crystal	space group	case	functional	result
Zr3GaN2	P63/mmc, no. 194	Pb_Ga, substitution level 1/6	r2SCAN	near-Fermi-level density of states (DOS, window half-width ≈ 0.4 eV) 0.394 states/eV per atom
paolovite (Pd2Sn)	-	-	PBEsol	near-Fermi-level density of states (DOS, window half-width ≈ 0.4 eV) 0.352 states/eV per atom
Zr5SnGe2	Fmmm, no. 69	Al_Ge, substitution level 1/8	HSE06	near-Fermi-level density of states (DOS, window half-width ≈ 0.4 eV) 0.708 states/eV per atom
LaIr2CoAl4	R-3m, no. 166	neutral V_Al (13-fold site), cell size N_atoms = 32	r2SCAN	near-Fermi-level density of states (DOS, window half-width ≈ 0.4 eV) 0.491 states/eV per atom
TiHf5C5N	P2/m, no. 10	neutral N_i, cell size N_atoms = 24	HSE06	near-Fermi-level density of states (DOS, window half-width ≈ 0.4 eV) 0.166 states/eV per atom
Hf4RuRh3	I4/mmm	Ta substituting for Hf, 1 in 16	r²SCAN+SOC	near-Fermi-level density of states (DOS, window half-width ≈ 0.4 eV) 0.754 states/eV per atom
TiTe	P4/nmm	neutral Ti vacancy, 32-atom cell	HSE06+D3(BJ)	near-Fermi-level density of states (DOS, window half-width ≈ 0.4 eV) 0.366 states/eV per atom
Cr3OsS4	P-1	-	TASK	near-Fermi-level density of states (DOS, window half-width ≈ 0.4 eV) 0.464 states/eV per atom
La8Ge5Bi	I-4, no. 82	Sn_Ge (site 1 of 2), substitution level 1/10	r²SCAN+SOC	near-Fermi-level density of states (DOS, window half-width ≈ 0.4 eV) 0.611 states/eV per atom
TiRu6Al5	I4/mmm	-	r2SCAN	near-Fermi-level density of states (DOS, window half-width ≈ 0.4 eV) 0.665 states/eV per atom
La5SnGe2	Fmmm, no. 69	neutral V_Ge, cell size N_atoms = 32	LDA	near-Fermi-level density of states (DOS, window half-width ≈ 0.4 eV) 1.223 states/eV per atom
Pt6Cu2Zn	Fmmm	-	PBEsol	near-Fermi-level density of states (DOS, window half-width ≈ 0.4 eV) 0.889 states/eV per atom
α-FeSi2	-	-	revTPSS	near-Fermi-level density of states (DOS, window half-width ≈ 0.4 eV) 0.408 states/eV per atom
LiSr2RuO6	P21/c	-	GAM	near-Fermi-level density of states (DOS, window half-width ≈ 0.4 eV) 0.406 states/eV per atom; spin polarization P close to the Fermi level 49.81 %; largest local magnetic moment (spin contribution) 0.661 Bohr magnetons
Co5Pt7	Cm, no. 8	-	r2SCAN	near-Fermi-level density of states (DOS, window half-width ≈ 0.4 eV) 0.753 states/eV per atom; spin polarization P close to the Fermi level -44.15 %; largest local magnetic moment (spin contribution) 2.242 Bohr magnetons
Rb2NaRuF6	Fm-3m	-	r2SCAN	near-Fermi-level density of states (DOS, window half-width ≈ 0.4 eV) 0.122 states/eV per atom; spin polarization P close to the Fermi level -93.32 %; largest local magnetic moment (spin contribution) 0.715 Bohr magnetons